Simulation summary

When LiSnSb in No. 216 (wavelength: 300, thickness: 10) is calculated with GGA-PBE, the α_sol (flat surface) is 10 %, the luminous transmittance T_lum at a film thickness of 10 nm is 28 % and the hyperbolic bandwidth is 0.00 eV.

We ran r2SCAN meta-GGA on LuCo2B2 in No. 139 and found that its α_sol (flat surface) is 46 %, its LSPR quality factor −ε′/ε″ (λ = 633 nm) is 0.00, its reflectance R at λ = 633 nm is 49 %, its visible light transmittance of a film 10 nm thick is 30 %, its reflectivity difference ΔR between polarisations at λ = 633 nm is 4 points and its E_p,mid/E_p,max of the three principal plasma energies is 0.78.

When CrB-type CaSi in Cmcm is calculated with r2SCAN meta-GGA, the α_sol (flat surface) is 63 %, the LSPR quality factor −ε′/ε″ (λ = 250 nm) is 0.33, the reflectance R at λ = 250 nm is 47 % and the visible light transmittance of a film 10 nm thick is 33 %.

When Zr2NiP2 in P63/mmc is calculated with r2SCAN meta-GGA, the α_sol (flat surface) is 46 %, the LSPR quality factor −ε′/ε″ (λ = 633 nm) is 0.00, the reflectance R at λ = 633 nm is 52 %, the reflectivity difference ΔR between polarisations at λ = 633 nm is 11 points and the E_p,mid/E_p,max of the three principal plasma energies is 1.

We ran r2SCAN+rVV10 on K2CoPt3Te6 in No. 164 and found that its α_sol (flat surface) is 65 %.

We ran r2SCAN meta-GGA on Mg2Zn3Ga in No. 194 and found that its α_sol (flat surface) is 21 %, its LSPR quality factor −ε′/ε″ (λ = 300 nm) is 2.70, its reflectance R at λ = 300 nm is 83 %, its visible light transmittance of a film 10 nm thick is 10 % and its reflectivity difference ΔR between polarisations at λ = 300 nm is 3 points.

We ran r2SCAN+rVV10 on Pt3Be4 in No. 139 (wavelength: 633, thickness: 10) and found that its α_sol (flat surface) is 38 %, its luminous transmittance T_lum at a film thickness of 10 nm is 32 % and its hyperbolic bandwidth is 0.00 eV.

When YNi2P2 in No. 139 is calculated with r2SCAN meta-GGA, the α_sol (flat surface) is 48 %, the LSPR quality factor −ε′/ε″ (λ = 633 nm) is 0.00, the reflectance R at λ = 633 nm is 46 %, the reflectivity difference ΔR between polarisations at λ = 633 nm is 7 points, the E_p,mid/E_p,max of the three principal plasma energies is 0.87 and the visible light transmittance of a film 10 nm thick is 32 %.

We ran r2SCAN meta-GGA on NbW2MoS8 in No. 25 and found that its α_sol (flat surface) is 68 %, its LSPR quality factor −ε′/ε″ (λ = 633 nm) is 0.00, its reflectance R at λ = 633 nm is 33 % and its visible light transmittance of a film 10 nm thick is 48 %.

We ran r2SCAN+rVV10 on Ac2NiPo6 in No. 38 and found that its α_sol (flat surface) is 43 %, its LSPR quality factor −ε′/ε″ (λ = 633 nm) is 0.04 and its reflectance R at λ = 633 nm is 57 %.

We ran r2SCAN meta-GGA on monoclinic Nb6C5 and found that its α_sol (flat surface) is 40 %, its LSPR quality factor −ε′/ε″ (λ = 633 nm) is 0.10, its reflectance R at λ = 633 nm is 60 %, its reflectivity difference ΔR between polarisations at λ = 633 nm is 3 points and its E_p,mid/E_p,max of the three principal plasma energies is 0.92.

When orthorhombic PdGe is calculated with r2SCAN meta-GGA, the α_sol (flat surface) is 41 %, the LSPR quality factor −ε′/ε″ (λ = 800 nm) is 0.00, the reflectance R at λ = 800 nm is 55 %, the visible light transmittance of a film 10 nm thick is 20 % and the reflectivity difference ΔR between polarisations at λ = 800 nm is 12 points.

When Mg3Ag12Cd3Al2 in R3 is calculated with r2SCAN meta-GGA, the α_sol (flat surface) is 23 %, the LSPR quality factor −ε′/ε″ (λ = 633 nm) is 1.02, the reflectance R at λ = 633 nm is 77 %, the visible light transmittance of a film 10 nm thick is 20 %, the reflectivity difference ΔR between polarisations at λ = 633 nm is 8 points and the E_p,mid/E_p,max of the three principal plasma energies is 1.

When Li2RhSi in No. 216 is calculated with r2SCAN meta-GGA, the α_sol (flat surface) is 26 %, the LSPR quality factor −ε′/ε″ (λ = 633 nm) is 1.27, the reflectance R at λ = 633 nm is 71 %, the visible light transmittance of a film 10 nm thick is 42 %, the reflectivity difference ΔR between polarisations at λ = 633 nm is 0 points and the E_p,mid/E_p,max of the three principal plasma energies is 1.

When Li12Zn3Al3Sn2 in No. 160 is calculated with r2SCAN meta-GGA, the α_sol (flat surface) is 38 %, the LSPR quality factor −ε′/ε″ (λ = 800 nm) is 1.24, the reflectance R at λ = 800 nm is 71 %, the visible light transmittance of a film 10 nm thick is 50 % and the reflectivity difference ΔR between polarisations at λ = 800 nm is 7 points.

We ran r2SCAN meta-GGA on YMgAl in No. 189 and found that its α_sol (flat surface) is 38 %, its LSPR quality factor −ε′/ε″ (λ = 532 nm) is 0.57, its reflectance R at λ = 532 nm is 65 % and its visible light transmittance of a film 10 nm thick is 20 %.

When TaRhP in Pnma is calculated with r2SCAN meta-GGA, the α_sol (flat surface) is 48 %, the LSPR quality factor −ε′/ε″ (λ = 633 nm) is 0.00, the reflectance R at λ = 633 nm is 53 %, the visible light transmittance of a film 10 nm thick is 20 % and the reflectivity difference ΔR between polarisations at λ = 633 nm is 5 points.

We ran r2SCAN+rVV10 on Ti2CF2 in No. 164 and found that its α_sol (flat surface) is 46 %, its LSPR quality factor −ε′/ε″ (λ = 633 nm) is 0.00, its reflectance R at λ = 633 nm is 48 % and its reflectivity difference ΔR between polarisations at λ = 633 nm is 5 points.

We ran r2SCAN meta-GGA on MgNiAl2 in Cmcm and found that its α_sol (flat surface) is 34 %, its LSPR quality factor −ε′/ε″ (λ = 532 nm) is 0.00, its reflectance R at λ = 532 nm is 51 %, its visible light transmittance of a film 10 nm thick is 24 % and its reflectivity difference ΔR between polarisations at λ = 532 nm is 8 points.

When CaPtSn in No. 62 is calculated with r2SCAN+rVV10, the α_sol (flat surface) is 43 % and the E_p,mid/E_p,max of the three principal plasma energies is 0.96.

When Ba2Bi3 in No. 71 is calculated with r2SCAN+rVV10, the α_sol (flat surface) is 52 %, the LSPR quality factor −ε′/ε″ (λ = 532 nm) is 0.00, the reflectance R at λ = 532 nm is 50 %, the visible light transmittance of a film 10 nm thick is 32 % and the reflectivity difference ΔR between polarisations at λ = 532 nm is 23 points.

We ran r2SCAN meta-GGA on SrAu2Al2 in No. 129 and found that its α_sol (flat surface) is 29 %, its LSPR quality factor −ε′/ε″ (λ = 633 nm) is 0.73, its reflectance R at λ = 633 nm is 67 %, its visible light transmittance of a film 10 nm thick is 29 %, its reflectivity difference ΔR between polarisations at λ = 633 nm is 10 points and its E_p,mid/E_p,max of the three principal plasma energies is 1.

We ran r2SCAN meta-GGA on LiMg2Au in F-43m and found that its α_sol (flat surface) is 23 %, its LSPR quality factor −ε′/ε″ (λ = 633 nm) is 0.76, its reflectance R at λ = 633 nm is 66 %, its visible light transmittance of a film 10 nm thick is 28 %, its reflectivity difference ΔR between polarisations at λ = 633 nm is 0 points and its E_p,mid/E_p,max of the three principal plasma energies is 1.

We ran r2SCAN meta-GGA on Sr3In11 in No. 71 and found that its α_sol (flat surface) is 31 %, its LSPR quality factor −ε′/ε″ (λ = 633 nm) is 0.29, its reflectance R at λ = 633 nm is 64 %, its visible light transmittance of a film 10 nm thick is 16 %, its reflectivity difference ΔR between polarisations at λ = 633 nm is 5 points and its E_p,mid/E_p,max of the three principal plasma energies is 0.99.

We ran r2SCAN meta-GGA on Lu2Rh in No. 139 and found that its α_sol (flat surface) is 43 %, its LSPR quality factor −ε′/ε″ (λ = 633 nm) is 0.44, its reflectance R at λ = 633 nm is 58 % and its visible light transmittance of a film 10 nm thick is 46 %.

When SrAgBi2O6 in No. 65 is calculated with r2SCAN meta-GGA, the α_sol (flat surface) is 75 % and the visible light transmittance of a film 200 nm thick is 11 %.

We ran r2SCAN meta-GGA on InZrSe2 in No. 164 and found that its α_sol (flat surface) is 59 %, its LSPR quality factor −ε′/ε″ (λ = 633 nm) is 0.00, its reflectance R at λ = 633 nm is 32 %, its visible light transmittance of a film 10 nm thick is 40 %, its reflectivity difference ΔR between polarisations at λ = 633 nm is 1 points and its E_p,mid/E_p,max of the three principal plasma energies is 1.

When BaRh2P2 in No. 139 is calculated with r2SCAN meta-GGA, the α_sol (flat surface) is 53 %, the LSPR quality factor −ε′/ε″ (λ = 532 nm) is 0.00, the reflectance R at λ = 532 nm is 35 % and the visible light transmittance of a film 10 nm thick is 42 %.

When LuMgPd2 in No. 194 is calculated with r2SCAN meta-GGA, the α_sol (flat surface) is 34 %, the LSPR quality factor −ε′/ε″ (λ = 633 nm) is 1.22, the reflectance R at λ = 633 nm is 66 %, the visible light transmittance of a film 10 nm thick is 54 %, the reflectivity difference ΔR between polarisations at λ = 633 nm is 24 points and the mean imaginary relative permittivity ε″ due to interband transitions in the 800–2500 nm range is 41.4.

We ran r2SCAN+rVV10 on Hf3InN in No. 63 and found that its α_sol (flat surface) is 49 %, its LSPR quality factor −ε′/ε″ (λ = 633 nm) is 0.00 and its reflectance R at λ = 633 nm is 50 %.

When Hf4CN3 in No. 166 is calculated with r2SCAN meta-GGA, the α_sol (flat surface) is 20 %, the LSPR quality factor −ε′/ε″ (λ = 800 nm) is 5.91, the reflectance R at λ = 800 nm is 94 %, the visible light transmittance of a film 10 nm thick is 72 %, the reflectivity difference ΔR between polarisations at λ = 800 nm is 4 points and the E_p,mid/E_p,max of the three principal plasma energies is 1.

When ScSn3 in No. 63 is calculated with r2SCAN meta-GGA, the α_sol (flat surface) is 31 %, the LSPR quality factor −ε′/ε″ (λ = 633 nm) is 0.41, the reflectance R at λ = 633 nm is 69 %, the visible light transmittance of a film 10 nm thick is 17 %, the reflectivity difference ΔR between polarisations at λ = 633 nm is 2 points and the E_p,mid/E_p,max of the three principal plasma energies is 1.